Calculations on the reactant complex of the gas-phase reaction Ru(cyclo[CHCHCHCHN])(EtCp) + Si(NH2)4 → Ru(NHSi(NH2)3)(EtCp) + cyclo[CHCHCHCHNH] (singlet; second reactant: a molecular model of an amino group; surface modeled: silicon nitride) with r2SCAN-D4//ωB97X-D3(BJ) (remark: not checked against measurements) yield an enthalpy at 298 K relative to the separated reactants of -25.6 kJ/mol. Calculations on the product complex of the gas-phase silylation Mo(N(CH3)2)4 + SiH4 → Mo(N(CH3)2)3(SiH3) + HN(CH3)2 (total electron spin 0) with ωB97M-V//ωB97X-D3(BJ) (remark: not checked against measurements) yield an enthalpy at 298 K relative to the separated reactants of 24.5 kJ/mol. Calculations on the reactant complex of the gas-phase protolysis WF6 + (CH3)2NNH2 → W(CH3N(CH3)NH)F5 + HF (singlet) with PW6B95-D3(BJ)//ωB97X-D3(BJ) (remark: not checked against measurements) yield an enthalpy at 298 K relative to the separated reactants of -51.6 kJ/mol. With ωB97M-V//ωB97X-D3(BJ), we obtain for an intermediate of the gas-phase ligand exchange Ta((CH3)3CN)(N(CH3)2)3 + AlH3 → TaH((CH3)3CN)(N(CH3)2)2 + AlH2(N(CH3)2) (singlet, with both the old and the new bonds) (remark: not checked against measurements) an enthalpy at 298 K relative to the separated reactants of -154.0 kJ/mol. With PBE0-D3(BJ)//ωB97X-D3(BJ), we obtain for the product complex of the vapor-phase ligand redistribution CrO2Cl2 + Al(CH3)3 → CrO2(CH3)Cl + Al(CH3)2Cl (total electron spin 0) (remark: not checked against measurements) an enthalpy at 298 K relative to the separated reactants of -154.4 kJ/mol. Calculations on the product complex of the gas-phase abstraction Ni(tmeda)Cl2 + H → Ni(tmeda)Cl + HCl (doublet; tmeda: tetramethylethylenediamine) with ωB97M-V//ωB97X-D3(BJ) (remark: not checked against measurements) yield an enthalpy at 298 K relative to the separated reactants of -123.8 kJ/mol. With PW6B95-D3(BJ)//ωB97X-D3(BJ), we obtain for the reactant complex (RC) for the ligand-exchange reaction AlH(CH3)2 + SiH2Cl2 → Al(CH3)2Cl + SiH3Cl in the gas phase (total electron spin 0) (remark: not checked against measurements) an enthalpy at 298 K relative to the separated reactants of -34.4 kJ/mol. Calculations on the prereaction adduct in the vapor-phase silylation MoCl4 + SiHCl3 → Mo(SiCl3)Cl3 + HCl (S = 1) with ωB97M-V//ωB97X-D3(BJ) (remark: not checked against measurements) yield an enthalpy at 298 K relative to the separated reactants of -13.0 kJ/mol. Calculations on the product complex of the gas-phase reaction CH3CH2SH + Si(OCH3)(OSiH3)3 → CH3OH + Si(OSiH3)3(SCH2CH3) (singlet; second reactant: a molecular model of a methoxy group; surface modeled: silica) with ωB97M-V//ωB97X-D3(BJ) (remark: not checked against measurements) yield an enthalpy at 298 K relative to the separated reactants of 27.3 kJ/mol. With PBE0-D3(BJ)//ωB97X-D3(BJ), we obtain for the reactant complex of the gas-phase ligand exchange Al(CH3CH(CH3)O)(CH3)2 + Zn(C2H5)2 → Al(C2H5)(CH3)2 + Zn(CH3CH(CH3)O)(C2H5) (singlet) (remark: not checked against measurements) an enthalpy at 298 K relative to the separated reactants of -50.0 kJ/mol. Calculations on the product complex of the gas-phase ligand exchange SiHCl3 + Al(N(CH3)2)3 → SiHCl2N(CH3)2 + Al(N(CH3)2)2Cl (singlet) with PW6B95-D3(BJ)//ωB97X-D3(BJ) (remark: not checked against measurements) yield an enthalpy at 298 K relative to the separated reactants of -168.1 kJ/mol. Calculations on the pre-reaction complex of the gas-phase insertion IrCl(CO)3 + SiH2 → Ir(SiH2Cl)(CO)3 (total electron spin 0) with r2SCAN-D4//ωB97X-D3(BJ) (remark: not checked against measurements) yield an enthalpy at 298 K relative to the separated reactants of -180.9 kJ/mol. Calculations on the product complex of the gas-phase protolysis Ir(acac)(cod) + CH3OH → Ir(CH3O)(cod) + Hacac (singlet; Hacac: acetylacetone (enol), acac: acetylacetonate, cod: 1,5-cyclooctadiene) with PW6B95-D3(BJ)//ωB97X-D3(BJ) (remark: not checked against measurements) yield an enthalpy at 298 K relative to the separated reactants of 61.6 kJ/mol. Calculations on an intermediate in the gas-phase ligand-exchange reaction MoO2I2 + AlH3 → MoH(O)2I + AlH2I (in the singlet state, with the new bonds and those yet to be cleaved) with PBE0-D3(BJ)//ωB97X-D3(BJ) (remark: not checked against measurements) yield an enthalpy at 298 K relative to the separated reactants of -87.5 kJ/mol. Calculations on the pre-reactive complex for the protonolysis reaction RhF6 + N2H4 → Rh(NH2NH)F5 + HF in the gas phase (quartet PES) with ωB97M-V//ωB97X-D3(BJ) (remark: not checked against measurements) yield an enthalpy at 298 K relative to the separated reactants of -347.0 kJ/mol. With r2SCAN-D4//ωB97X-D3(BJ), we obtain for the reactant complex of the gas-phase oxidative addition Ru(tmm)(CO)2 + NH3 → RuH(NH2)(tmm)(CO)2 (singlet; tmm: trimethylenemethane) (remark: not checked against measurements) an enthalpy at 298 K relative to the separated reactants of -120.7 kJ/mol. Calculations on the pre-reactive complex in the gas-phase reaction of Zn(C2H5)2 with HN(CH3)2 forming Zn(N(CH3)2)(C2H5) and C2H6 (total electron spin 0) with PW6B95-D3(BJ)//ωB97X-D3(BJ) (remark: not checked against measurements) yield an enthalpy at 298 K relative to the separated reactants of -41.7 kJ/mol. Calculations on an intermediate in the insertion reaction TiI4 + SiH2 → Ti(SiH2I)I3 in the gas phase (in the singlet state, with the new bonds and those yet to be cleaved) with r2SCAN-D4//ωB97X-D3(BJ) (remark: not checked against measurements) yield an enthalpy at 298 K relative to the separated reactants of -134.8 kJ/mol. Calculations on the product complex of the gas-phase silylation Hf(CH3O)4 + Si2H6 → Hf(CH3O)3(SiH3) + SiH3OCH3 (singlet) with PBE0-D3(BJ)//ωB97X-D3(BJ) (remark: not checked against measurements) yield an enthalpy at 298 K relative to the separated reactants of 10.3 kJ/mol. With PW6B95-D3(BJ)//ωB97X-D3(BJ), we obtain for an intermediate of the gas-phase ligand exchange Cu(iPr-amd) + SiH3N(CH3)2 → Cu(N(CH3)2) + SiH3N(C(CH3)(NCH(CH3)2))(CH(CH3)2) (singlet, with both the old and the new bonds; iPr-amd: N,N'-diisopropylacetamidinate) (remark: not checked against measurements) an enthalpy at 298 K relative to the separated reactants of -101.2 kJ/mol. With PW6B95-D3(BJ)//ωB97X-D3(BJ), we obtain for an intermediate of the gas-phase silylation Ir(CH2CHCHCH2)Cp + SiH4 → Ir(CH2CHCHCH2)(SiH3) + CpH (singlet, whose only reacting bonds are the old Ir-C and the new Ir-Si) (remark: not checked against measurements) an enthalpy at 298 K relative to the separated reactants of -46.9 kJ/mol. Calculations on the reactant complex of the gas-phase abstraction TiCl4 + H → TiCl3 + HCl (doublet) with PW6B95-D3(BJ)//ωB97X-D3(BJ) (remark: not checked against measurements) yield an enthalpy at 298 K relative to the separated reactants of -1.2 kJ/mol. Calculations on the BBr3···SiCl3 pre-reaction complex for gas-phase abstraction leading to BBr2 + SiBrCl3 (calculated as a doublet) with PBE0-D3(BJ)//ωB97X-D3(BJ) (remark: not checked against measurements) yield an enthalpy at 298 K relative to the separated reactants of -52.1 kJ/mol. With PW6B95-D3(BJ)//ωB97X-D3(BJ), we obtain for the product complex of the vapor-phase ligand redistribution GeCl4 + AlI3 → GeCl3I + AlClI2 (total electron spin 0) (remark: not checked against measurements) an enthalpy at 298 K relative to the separated reactants of -56.6 kJ/mol.